r²SCAN gives Ir on Si's site in alpha-quartz SiO2 (P3221) (charge +1) (remark: such values missed their lab check) an initial-state O 1s binding-energy shift from the perfect crystal (one atom 3.5 Å from the defect's centre) of 0.81 eV, an initial-state O 1s binding-energy shift from the perfect crystal (one atom 3.6 Å from the defect's centre, the lower in value of 2 sorts there) of 0.70 eV, an initial-state O 1s binding-energy shift from the perfect crystal (one atom 3.6 Å from the defect's centre, the higher in value of 2 sorts there) of 1.09 eV, an initial-state O 1s binding-energy shift from the perfect crystal (one atom 3.7 Å from the defect's centre) of 0.72 eV and an initial-state O 1s binding-energy shift from the perfect crystal (one atom 3.9 Å from the defect's centre) of 1.07 eV.
r²SCAN predicts that interstitial nitrogen (N_i) in alpha-aluminium oxide (in the q = -1 charge state) (remark: such values missed their lab check) has an initial-state O 1s binding-energy shift from the perfect crystal (one atom 2.9 Å from the defect's centre, the lower in value of 2 sorts there) of -0.45 eV, an initial-state O 1s binding-energy shift from the perfect crystal (mean over 2 atoms 2.9 Å from the defect's centre, the higher in value of 2 sorts there) of -0.35 eV, an initial-state O 1s binding-energy shift from the perfect crystal (one atom 3.1 Å from the defect's centre) of -0.63 eV, an initial-state O 1s binding-energy shift from the perfect crystal (one atom 3.3 Å from the defect's centre) of -0.60 eV and an initial-state O 1s binding-energy shift from the perfect crystal (one atom 3.5 Å from the defect's centre) of -0.82 eV.
r²SCAN gives an indium substitutional on hafnium (InHf) in baddeleyite-type hafnium dioxide (in the q = -1 charge state) (remark: such values missed their lab check) an initial-state O 1s binding-energy shift from the perfect crystal (one atom 2.1 Å from the defect's centre, the lower in value of 2 sorts there) of -0.45 eV, an initial-state O 1s binding-energy shift from the perfect crystal (one atom 2.1 Å from the defect's centre, the higher in value of 2 sorts there) of -0.39 eV, an initial-state O 1s binding-energy shift from the perfect crystal (one atom 2.2 Å from the defect's centre, the lower in value of 2 sorts there) of -0.47 eV, an initial-state O 1s binding-energy shift from the perfect crystal (one atom 2.2 Å from the defect's centre, the higher in value of 2 sorts there) of -0.28 eV, an initial-state O 1s binding-energy shift from the perfect crystal (one atom 2.3 Å from the defect's centre, the lower in value of 2 sorts there) of -0.44 eV and an initial-state O 1s binding-energy shift from the perfect crystal (one atom 2.3 Å from the defect's centre, the higher in value of 2 sorts there) of -0.28 eV.
r²SCAN predicts that a chlorine substitutional on oxygen complexed with a native oxygen interstitial (Cl_O–O_i) in monoclinic zirconium oxide (O site (3 × Zr, 2.05–2.16 Å), q = -1) (remark: such values missed their lab check) has an initial-state O 1s binding-energy shift from the perfect crystal (one atom 5.8 Å from the defect's centre) of -0.41 eV.
r²SCAN predicts that a native gallium interstitial (Ga_i) in indium gallium zinc oxide (P2/m) (row-type Ga/Zn order, net charge +1, at the In position surrounded by 6 O between 2.15 and 2.21 Å away) (remark: such values missed their lab check; metastable, as the same atoms form a lower defect) has an initial-state O 1s binding-energy shift from the perfect crystal (mean over 2 atoms 5.5 Å from the defect's centre) of 0.67 eV and an initial-state O 1s binding-energy shift from the perfect crystal (mean over 2 atoms 5.6 Å from the defect's centre) of 0.61 eV.